Calculated properties

Task: estimate the HSE result for Nb on Hf's site next to Y on Hf's site in monoclinic HfO2 (P21/c) (charge -1, spin 1/2, about C1 symmetry, nucleus: Hf with 7 O at 2.04 to 2.24 Å, 3.4 Å from the atom with the most spin).
Answer: Voronoi spin population of the atom 0.005 electrons and d-orbital spin population in the atom's PAW sphere 0.005 electrons

Task: estimate the DD-PBE0 on HSE06 geometries result for the Mg_{i} defect in diamond cubic Si (charge +1, spin 1/2, about Td symmetry, nucleus: Si with 4 Si at 2.34 to 2.44 Å and 1 Mg at 2.50 Å, 2.5 Å from the atom with the most spin, mean of 4 alike) (remark: probably depends on the cell's size; sensitive to the k-mesh).
Answer: Voronoi spin population of the atom 0.016 electrons

Q: What does r2SCAN on HSE06 geometries give for As on Si's site next to F on C's site in 4H-SiC (P63mc) (4H polytype, charge +1, spin 1/2, on the hexagonal site of Si and the quasi-cubic site of C, about C1 symmetry, nucleus: Si with 3 C at 1.86 to 1.88 Å, with the most spin)?
A: The Voronoi spin population of the atom is 0.441 electrons.

Q: What does HSE give for Mn on Ge's site in diamond-cubic Ge (Fd-3m) (at the measured lattice, charge -2, spin 5/2, about Td symmetry, nucleus: Mn with 4 Ge at 2.45 to 2.46 Å, part of the defect and with the most spin)?
A: The Voronoi spin population of the atom is 4.628 electrons, the s-projected spin magnetization within the atom's PAW sphere is 0.041 electrons, the p-orbital spin population in the atom's PAW sphere is 0.082 electrons and the d-orbital spin population in the atom's PAW sphere is 4.138 electrons.

Q: What does DD-PBE0 on HSE06 geometries give for the Fe_{La} defect in hexagonal La2O3 (P-3m1) (charge +1, spin 3, about Cs symmetry, nucleus: La with 7 O at 2.31 to 2.68 Å, 5.97 Å from the atom with the most spin)?
A: The Voronoi spin population of the atom is 0.012 electrons.

Q: What does r2SCAN on HSE06 geometries give for the (C_{O}–Ta_{Hf}) defect complex in ordered Hf0.5Zr0.5O2 (Pc) (polar orthorhombic phase, Hf and Zr in alternate (001) planes, charge 0, spin 1/2, on the O site with 2 Hf and 1 Zr at a mean 2.11 Å, about C1 symmetry, nucleus: Ta with 1 C at 1.97 Å and 6 O at 2.04 to 2.26 Å, part of the defect, 1.97 Å from the atom with the most spin) (remark: this charge is never the stable one)?
A: The Voronoi spin population of the atom is 0.063 electrons.

Q: What does PBEsol on HSE06 geometries give for the Fe_{Hf} defect in HfSiO4 (I4_1/amd) (charge 0, spin 3, about C1 symmetry, nucleus: Si with 4 O at 1.59 to 1.67 Å, 3.28 Å from the atom with the most spin) (remark: the ground state is unsure; not a gapped ground state in this method)?
A: The Voronoi spin population of the atom is -0.005 electrons.